V<sub>4</sub>AgGaC<sub>2</sub>(11-20) surface in P-6m2, #187, 5.8 Å film by DFT-HSE06 (remark: doubtful: it includes the strain energy of another functional's geometry) -> surface energy 2.64 J/m2